Zr3NbSi2C2 in P3m1 was studied in GGA-PBEsol, where its calculated E_gap equals 0.00 eV.
Within mBEEF, AuAlSeS in P2 (remark: doubtful: it includes the strain energy of another functional's geometry) is found to have a formation energy of -0.65 eV/atom.